First-principles data

| Crystal | Space group | System | Method | Remark | Result |
|---|---|---|---|---|---|
| SrIrN | P4/mmm | - | rev-vdW-DF2 | - | calculated band gap 0.00 eV |
| Rh2Sn3 | P-3m1, no. 164 | - | r²SCAN | - | formation energy -0.37 eV/atom |
| Ca2Cu2Br | P63/mmc, no. 194 | wavelength: 633, thickness: 10 | r²SCAN+rVV10, for the best-conducting or the mean polarisation | - | energy of the lowest plasmon for the best-conducting or the mean polarisation 9.48 eV |
| NpB2C | R-3m | - | r²SCAN | - | magnetic moment 0.00 μB/atom |
| NaAgTa2O6 | R3, no. 146 | - | at 0 K, r²SCAN | - | largest clamped Pockels coefficient r 86.01 pm/V; clamped n³r in the best direction 1024.7 pm/V; largest clamped n³r over the permittivity along the field 4.93 pm/V |
| Sr2Ag | I4/mmm, no. 139 | - | r²SCAN+rVV10 | - | exfoliation energy 59.0 meV/Å² |
| Ti3AuN | Pm-3m, no. 221 | - | PBEsol | the magnetic order is undecided | largest atomic moment 0.10 μB; magnetisation 0.08 T; size of the spin polarisation at Fermi level 34 %; lead of parallel spins over the best other order 1 meV per magnetic atom |
| Hf2AuC | P63/mmc, no. 194 | - | PBEsol | - | phonon-limited resistivity at 300 K along the best direction 30.38 μΩ cm; ratio of the highest to the lowest resistivity by direction 1.92; phonon-limited resistivity at 77 K by Ziman's formula 6.90 μΩ cm; rise of the phonon-limited resistivity with temperature at 300 K 0.37 % per K; Drude lifetime of the electrons at 300 K 6.6 fs; plasma energy in PBEsol 4.51 eV |
| spinel Mg2GeO4 | - | - | r²SCAN | - | density-of-states mass of the electrons 0.35 mₑ; electron mass in the lightest direction 0.36 mₑ; electron mass in the heaviest direction 0.36 mₑ; electrons' distance to the next band at their edge 1.49 eV; density-of-states mass of the holes 8.11 mₑ; hole mass in the lightest direction 2.53 mₑ |
| AlBO3 | Imm2, no. 44 | - | r²SCAN | - | calculated least direct gap 4.87 eV |
| Pb3MgZnTe5 | R3m, no. 160 | - | r²SCAN | - | density 6.55 g/cm³; energy above competing phases 35 meV/atom; cohesive energy 2.89 eV/atom |
| Li4CuCl5 | I4/mmm, no. 139 | - | r²SCAN+rVV10 | - | volume 16.3 Å³/atom |